{"compound": "hydroxylated monoclinic ZrO₂ (1̄11) surface with a bridging OH density of 4.5 nm⁻²", "system": "reaction O-H* + MoO2Cl2 → O-MoO2Cl* + HCl, 1.33 nm² surface unit cell", "method": "r2SCAN+rVV10", "remark": "the saddle covers only part of the step", "Bader net atomic charge of the reacting O at the saddle point [e]": -1.22, "Bader net atomic charge of the reacting H at the saddle point [e]": 0.61, "Bader net atomic charge of the reacting Mo at the saddle point [e]": 2.65, "Bader net atomic charge of the reacting Cl at the saddle point [e]": -0.76}
{"compound": "clean Si(111)-2×2 with adatoms", "system": "band of the antisymmetric B-H stretch of BH3 bonded to Si (2 modes per cell) at the reacting site after the step B2H6(g) → BH3* + BH3(g) (at an adatom and the nearest rest atom (bare Si and bare Si)), 1.5 nm² supercell", "method": "rev-vdW-DF2", "remark": "not checked against measurements; the product may have lower forms", "IR intensity per cell from the dynamic dipole normal to the surface [km/mol]": 0.0}
{"compound": "Pca2_1 ZrO₂:(Gd,Ti) with 12.5% Gd and 6.25% Ti on the cation sublattice and 3.12% charge-compensating V_O on the O sublattice", "system": "0 GPa, Zr₂₆Gd₄Ti₂O₆₂ quasirandom supercell, single configuration, single domain, 1-axis on the long axis, 3-axis on the polarization vector as defined from cubic fluorite", "method": "DFT-r2SCAN", "remark": "not checked against measurements; the polar phase is strongly distorted", "stiffness tensor element c11 [GPa]": 330, "stiffness tensor element c22 [GPa]": 372, "stiffness tensor element c33 [GPa]": 370, "stiffness tensor element c23 [GPa]": 124, "stiffness tensor element c13 [GPa]": 103, "stiffness tensor element c12 [GPa]": 132}
{"compound": "hydroxylated monoclinic HfO2(-111), with 2.3 terminal OH and 2.3 bridging OH per nm²", "system": "reaction O-H* + HfCp2Me2 → O-Hf(C5H5)2Me* + CH4 (first ligand exchange), 1.31 nm² cell", "method": "transition-state theory on ωB97M-V//r2SCAN+rVV10", "remark": "r2SCAN+rVV10 missed its lab check on barriers", "log10 k (s⁻¹) for barrier crossing from the adsorbed state, 100 °C": 7.1, "log10 k (s⁻¹) for barrier crossing from the adsorbed state, 200 °C": 8.3, "log10 k (s⁻¹) for barrier crossing from the adsorbed state, 300 °C": 9.1, "log10 k (s⁻¹) for barrier crossing from the adsorbed state, 400 °C": 9.6}
{"compound": "SiC", "space_group": "P6₃mc", "system": "substitutional N on the Si site at the (4,4) quadruple Shockley stacking fault on the (0001) plane, 4H, Zhdanov sequence towards the Si face, q = +1", "method": "HSE06 on r2SCAN geometries (VASP)", "remark": "not checked against measurements; uncertain by about 0.01 eV from the potential step across the fault", "energy change on moving the guest from a bulk cubic site on its lower-energy side of the polar fault to the site nearest the fault plane (negative if bound) [eV]": 0.186, "energy change on moving the guest from a bulk cubic site on its lower-energy side of the polar fault to the lowest-energy site near the fault (negative if bound) [eV]": 0.106}
{"compound": "anion fragmentation (Si(SiH₃)₂⁻ → Si(SiH₃) + SiH₃⁻, gas phase)", "method": "ωB97M-V//ωB97X-D3(BJ)", "remark": "not checked against measurements", "ΔE of dissociation at 0 K [eV]": 3.24}
{"compound": "SiO₂/Si(001) under 1.5% biaxial compressive strain", "system": "Si atom (bonded to 1 H at 1.46 Å, 2 O at 1.62 to 1.76 Å and 1 Si at 2.31 Å; bonded to the added H; 0.2 Å into the Si from the interface) at interstitial H (charge +1; 0.5 Å into the amorphous SiO2 from the interface) in a stack", "method": "r2SCAN ΔSCF on HSE06 geometries", "remark": "atoms' shifts narrowly missed their lab check; one small model of the interface; includes a wider rearrangement of the stack; the frozen core made Si's shifts 12% too large in test molecules", "Si 2p BE shift vs. the same atom without the defect [eV]": 0.64}
{"compound": "Pca2₁ Hf₀.₅Zr₀.₅O₂ with 6.25% Sc on cation sites, compensated by vacancies on 1.56% of O sites", "system": "single-domain (111) epitaxial film at -1% in-plane biaxial strain, single Hf₁₅Zr₁₅Sc₂O₆₃ SQS, 1 ∥ long axis, 3 ∥ polarization defined relative to the fluorite phase", "method": "DFT (LDA)", "remark": "not checked against measurements", "stiffness tensor element c11 [GPa]": 419, "stiffness tensor element c22 [GPa]": 404, "stiffness tensor element c33 [GPa]": 395, "stiffness tensor element c23 [GPa]": 143, "stiffness tensor element c13 [GPa]": 143, "stiffness tensor element c12 [GPa]": 181}
{"compound": "slab model of the orthorhombic Pca21 Hf₀.₅Zr₀.₅O₂ (100) surface (free-standing, 6 cation layers)", "system": "spontaneous polarization along c, Hf/Zr/Hf/Zr plane sequence, top and bottom surfaces each with 1 HCl added per 26 Å²", "method": "one-shot HSE06 on r2SCAN+rVV10 orbitals and geometries", "remark": "not checked against measurements; sensitive to the arrangement of H; the k-mesh can miss a band edge", "electron affinity from the bulk CBM at the positive polar surface [eV]": 3.38, "bulk-referenced electron affinity (negative polarization face) [eV]": 3.60}
{"compound": "CoSi₂", "space_group": "Fm3̄m", "system": "lithium impurity atoms dissolved, chemical potentials bounded by the elemental phases or spontaneous vacancy formation, competing compounds not considered", "method": "optB86b-vdW on r2SCAN geometries", "remark": "the same calculation in r2SCAN missed its lab check; this route is in doubt", "Co-rich equilibrium activation enthalpy of diffusion via V_Si, with its most stable site as the zero of energy [eV]": 3.88, "activation energy for Si-vacancy-mediated diffusion at equilibrium under Si-rich conditions, referenced to the most stable site [eV]": 5.22}
{"compound": "monoclinic ZrO₂, space group P21/c, with La on 12.5% and Ta on 12.5% of cation sites", "system": "zero pressure, one Zr₂₄La₄Ta₄O₆₄ SQS", "method": "HSE06 on r2SCAN+rVV10 geometries", "remark": "not checked against measurements; the polar phase is strongly distorted", "energy of the highest filled state with respect to the polar Pca2_1 phase's, with the anions as the alignment reference [eV]": 0.14, "conduction-band offset relative to the polar Pca21 phase (anion-aligned) [eV]": -0.29}
{"compound": "zinc-blende AlAs", "space_group": "F-43m", "system": "O on As's site, charge +1, atom: Al with 1 O at 1.93 Å and 3 As at 2.45 to 2.52 Å, 1.9 Å from the defect", "method": "r2SCAN ΔSCF", "remark": "such values missed their lab check, which had only other elements", "change in aluminum 2p binding energy from its perfect-crystal value [eV]": 1.21, "Al 2p BE shift due to initial-state effects, relative to the perfect lattice [eV]": 1.06, "final-state relaxation contribution to the Al 2p BE shift from the perfect-lattice value [eV]": 0.15}
{"compound": "amorphous indium gallium zinc oxide with an atomic ratio of In:Ga:Zn = 3:1:2", "system": "In atom (bonded to 4 O at 2.06 to 2.13 Å), sample 2, generated by quenching, no defect introduced", "method": "r2SCAN with semicore states", "remark": "such values missed their lab check, which had only other elements; a learned potential made the glass", "nuclear quadrupole interaction constant C_Q(¹¹⁵In) [MHz]": -229}
{"compound": "amorphous InZnO_x (In/Zn = 5/1)", "system": "O atom (of a hydroxyl; neighbours In at 2.24 Å (which has 6 O), In at 2.27 Å (6 O), In at 2.33 Å (6 O); H at 1.007 Å; 1.01 Å from the defect) at interstitial H (charge +1; as a hydroxyl; nearest metals Zn at 2.2 Å, In at 2.5 Å, In at 2.5 Å, Zn at 2.7 Å and In at 2.8 Å)", "method": "DFT-r2SCAN", "remark": "not checked against measurements; a learned potential made the glass; without the cell's charged background, about 0.2 eV higher per unit of positive charge; with the core hole its sign may differ", "O 1s binding energy shift in the initial-state approximation, relative to the O mean in the pristine film [eV]": 0.61, "initial-state O 1s core-level binding energy shift relative to the same atom in the defect-free structure [eV]": 0.98}
{"compound": "TiSi₂", "space_group": "Cmcm", "system": "point defect W_Ti", "method": "DFT-PBEsol", "remark": "not checked against measurements", "defect formation energy relative to the lowest-energy W site at the Ti-rich limit where a native defect becomes spontaneous [eV]": 0.25, "defect formation energy relative to the lowest-energy W site at the Si-rich limit where a native defect becomes spontaneous [eV]": 0.00, "E_f − E_f,min for W sites at mid-range chemical potentials [eV]": 0.00}
{"compound": "pair of neutral H and Pb atoms in vacuum", "system": "lowest state found, referenced to the free atoms", "method": "scalar-relativistic r2SCAN", "remark": "not checked against measurements", "pair interaction energy at an interatomic distance of 0.3 Å [eV]": 557.6, "pair interaction energy at an interatomic distance of 0.35 Å [eV]": 387.0, "pair interaction energy at an interatomic distance of 0.4 Å [eV]": 275.2}